Simulation summary

[r2SCAN+rVV10] ZrS2 in R-3m, at T = 300 K: lattice thermal conductivity (a) = 14 W/(m K), lattice thermal conductivity (b) = 14 W/(m K), lattice thermal conductivity (c) = 2.4 W/(m K) [lab value: ZrS2 (P-3m1): thermal conductivity = 2.22 W/(m K)]
[r²SCAN] VLa3PbO8 in Cmcm, at T = 600 K: lattice thermal conductivity (a) = 1.8 W/(m K), lattice thermal conductivity (b) = 0.87 W/(m K), lattice thermal conductivity (c) = 1.6 W/(m K)
[r2SCAN+U] FeMn2BaSi2O9 in C2, at T = 300 K: lattice thermal conductivity (a) = 0.97 W/(m K), lattice thermal conductivity (b) = 1.5 W/(m K), lattice thermal conductivity (c) = 1.9 W/(m K)
[r²SCAN] CaGeP2O8 in C2/c, at T = 300 K: lattice thermal conductivity (a) = 2.7 W/(m K), lattice thermal conductivity (b) = 5.9 W/(m K), lattice thermal conductivity (c) = 3.8 W/(m K)
[r2SCAN+rVV10] SnHgCu2TeSe3 in Cm, at T = 300 K: lattice thermal conductivity (a) = 1.9 W/(m K), lattice thermal conductivity (b) = 1.8 W/(m K), lattice thermal conductivity (c) = 1.6 W/(m K)
[r²SCAN] Mg2GeSiN4 in Pmn21, at T = 600 K: lattice thermal conductivity (a) = 32 W/(m K), lattice thermal conductivity (b) = 19 W/(m K), lattice thermal conductivity (c) = 30 W/(m K)
[r2SCAN+U] NiSeO3 in Pnma, at T = 600 K: lattice thermal conductivity = 3.5 W/(m K), isotopically pure lattice thermal conductivity = 3.6 W/(m K), lattice thermal conductivity in 100 nm grains = 3.0 W/(m K), lattice thermal diffusivity = 1.0 mm²/s, isochoric heat capacity = 3.48 MJ/(m³ K), heat capacity weighted anharmonic linewidth percent of frequency = 4.0
[r²SCAN] monoclinic double perovskite NbYbSr2O6, at T = 300 K: lattice thermal conductivity (a) = 3.1 W/(m K), lattice thermal conductivity (b) = 2.9 W/(m K), lattice thermal conductivity (c) = 3.1 W/(m K)
[r²SCAN] Y4N2S3 in C2/m, at T = 600 K: lattice thermal conductivity = 4.4 W/(m K), isotopically pure lattice thermal conductivity = 4.4 W/(m K), lattice thermal conductivity in 100 nm grains = 3.2 W/(m K), lattice thermal diffusivity = 2.4 mm²/s, isochoric heat capacity = 1.87 MJ/(m³ K), heat capacity weighted anharmonic linewidth percent of frequency = 2.4
[r²SCAN] Ti2CaO5 in Pmmn, at T = 300 K: lattice thermal conductivity = 6.0 W/(m K), isotopically pure lattice thermal conductivity = 6.0 W/(m K), lattice thermal conductivity in 100 nm grains = 4.9 W/(m K), lattice thermal diffusivity = 2.5 mm²/s, isochoric heat capacity = 2.40 MJ/(m³ K), heat capacity weighted anharmonic linewidth percent of frequency = 1.8
[r²SCAN] AlGaCu2Se4 in I-42m, at T = 300 K: lattice thermal conductivity = 7.0 W/(m K), isotopically pure lattice thermal conductivity = 7.1 W/(m K), lattice thermal conductivity in 100 nm grains = 3.1 W/(m K), lattice thermal diffusivity = 3.9 mm²/s, isochoric heat capacity = 1.78 MJ/(m³ K), heat capacity weighted anharmonic linewidth percent of frequency = 1.7
[r2SCAN+rVV10] Bi2CaO4 in C2/m, at T = 300 K: lattice thermal conductivity (a) = 2.9 W/(m K), lattice thermal conductivity (b) = 6.5 W/(m K), lattice thermal conductivity (c) = 3.3 W/(m K)
[r²SCAN] Ga2CoSe4 in I-4, at T = 600 K: lattice thermal conductivity (a) = 4.2 W/(m K), lattice thermal conductivity (b) = 4.2 W/(m K), lattice thermal conductivity (c) = 5.3 W/(m K)
[r2SCAN+rVV10] Pd3Cs2S4 in Fmmm, at T = 600 K: lattice thermal conductivity = 1.5 W/(m K), isotopically pure lattice thermal conductivity = 1.5 W/(m K), lattice thermal conductivity in 100 nm grains = 1.3 W/(m K), lattice thermal diffusivity = 0.93 mm²/s, isochoric heat capacity = 1.57 MJ/(m³ K), heat capacity weighted anharmonic linewidth percent of frequency = 2.9
[r²SCAN] melilite-type Be2Pr2GeO7, at T = 300 K: lattice thermal conductivity (a) = 7.7 W/(m K), lattice thermal conductivity (b) = 7.7 W/(m K), lattice thermal conductivity (c) = 8.6 W/(m K)
[r²SCAN] CdGeN2 in I-42d, at 300 K: lattice thermal conductivity = 27 W/(m K), isotopically pure lattice thermal conductivity = 28 W/(m K), lattice thermal conductivity in 100 nm grains = 8.5 W/(m K), lattice thermal diffusivity = 12 mm²/s, isochoric heat capacity = 2.34 MJ/(m³ K), heat capacity weighted anharmonic linewidth percent of frequency = 0.71
[r2SCAN+rVV10] ZrBa4As4 in P42/nmc, at T = 600 K: lattice thermal conductivity (a) = 0.74 W/(m K), lattice thermal conductivity (b) = 0.74 W/(m K), lattice thermal conductivity (c) = 0.70 W/(m K)
[r²SCAN] Pt3PdAg2S8 in P2/m, at T = 300 K: lattice thermal conductivity (a) = 4.2 W/(m K), lattice thermal conductivity (b) = 5.3 W/(m K), lattice thermal conductivity (c) = 4.7 W/(m K)
[r²SCAN] BaCu2CoSe4 in Ama2, at 300 K (remark: metallic, and in good metals electrons carry most of the heat; the lattice part leaves out scattering by electrons, so may be too high): lattice thermal conductivity (a) = 1.4 W/(m K), lattice thermal conductivity (b) = 1.3 W/(m K), lattice thermal conductivity (c) = 1.4 W/(m K)
[r²SCAN] wurtzite MgO in P63mc, at 600 K: lattice thermal conductivity = 50 W/(m K), isotopically pure lattice thermal conductivity = 52 W/(m K), lattice thermal conductivity in 100 nm grains = 36 W/(m K), lattice thermal diffusivity = 16 mm²/s, isochoric heat capacity = 3.22 MJ/(m³ K), heat capacity weighted anharmonic linewidth percent of frequency = 1.2
[r²SCAN] PtCa2O4 in Pbam, at T = 300 K: lattice thermal conductivity (a) = 8.4 W/(m K), lattice thermal conductivity (b) = 11 W/(m K), lattice thermal conductivity (c) = 30 W/(m K)
[r²SCAN] Pr3Si2S8I in C2/c, at T = 600 K: lattice thermal conductivity = 0.65 W/(m K), isotopically pure lattice thermal conductivity = 0.65 W/(m K), lattice thermal conductivity in 100 nm grains = 0.59 W/(m K), lattice thermal diffusivity = 0.40 mm²/s, isochoric heat capacity = 1.63 MJ/(m³ K), heat capacity weighted anharmonic linewidth percent of frequency = 5.2
[r2SCAN+U] LiCaCrF6 in P-31c, at 300 K: lattice thermal conductivity = 4.1 W/(m K), isotopically pure lattice thermal conductivity = 4.1 W/(m K), lattice thermal conductivity in 100 nm grains = 3.3 W/(m K), lattice thermal diffusivity = 1.5 mm²/s, isochoric heat capacity = 2.80 MJ/(m³ K), heat capacity weighted anharmonic linewidth percent of frequency = 3.7
[r2SCAN+U] Co3Sb4O6F6 in R3, at T = 300 K: lattice thermal conductivity (a) = 1.4 W/(m K), lattice thermal conductivity (b) = 1.4 W/(m K), lattice thermal conductivity (c) = 1.5 W/(m K)
[r2SCAN+rVV10] Au2BaGeS4 in I222, at T = 300 K: lattice thermal conductivity (a) = 2.4 W/(m K), lattice thermal conductivity (b) = 0.67 W/(m K), lattice thermal conductivity (c) = 1.2 W/(m K)
[r2SCAN+U] Cr2MnTeO8 in Cmmm, at T = 300 K: lattice thermal conductivity (a) = 36 W/(m K), lattice thermal conductivity (b) = 26 W/(m K), lattice thermal conductivity (c) = 48 W/(m K)
[r²SCAN] BeZn2MgO4 in I-42m, at T = 600 K: lattice thermal conductivity = 12 W/(m K), isotopically pure lattice thermal conductivity = 13 W/(m K), lattice thermal conductivity in 100 nm grains = 8.6 W/(m K), lattice thermal diffusivity = 3.4 mm²/s, isochoric heat capacity = 3.65 MJ/(m³ K), heat capacity weighted anharmonic linewidth percent of frequency = 1.9
[r2SCAN+rVV10] Zr2Se3S in Pmn21, at T = 600 K: lattice thermal conductivity = 3.1 W/(m K), isotopically pure lattice thermal conductivity = 3.1 W/(m K), lattice thermal conductivity in 100 nm grains = 2.2 W/(m K), lattice thermal diffusivity = 1.9 mm²/s, isochoric heat capacity = 1.61 MJ/(m³ K), heat capacity weighted anharmonic linewidth percent of frequency = 5.1
[r2SCAN+U] HoVO3 in Pnma, at 600 K: lattice thermal conductivity = 3.3 W/(m K), isotopically pure lattice thermal conductivity = 3.4 W/(m K), lattice thermal conductivity in 100 nm grains = 2.7 W/(m K), lattice thermal diffusivity = 0.96 mm²/s, isochoric heat capacity = 3.49 MJ/(m³ K), heat capacity weighted anharmonic linewidth percent of frequency = 4.1
[r²SCAN] Zn3TeS2 in Cc, at T = 600 K: lattice thermal conductivity = 5.8 W/(m K), isotopically pure lattice thermal conductivity = 5.9 W/(m K), lattice thermal conductivity in 100 nm grains = 3.0 W/(m K), lattice thermal diffusivity = 3.2 mm²/s, isochoric heat capacity = 1.82 MJ/(m³ K), heat capacity weighted anharmonic linewidth percent of frequency = 4.0
[r2SCAN+U] VTi2O6 in Pnnm, at T = 300 K: lattice thermal conductivity (a) = 4.5 W/(m K), lattice thermal conductivity (b) = 6.2 W/(m K), lattice thermal conductivity (c) = 4.9 W/(m K)
[r²SCAN] CdBeS2 in Pmc21, at 600 K: lattice thermal conductivity (a) = 6.0 W/(m K), lattice thermal conductivity (b) = 4.0 W/(m K), lattice thermal conductivity (c) = 4.3 W/(m K)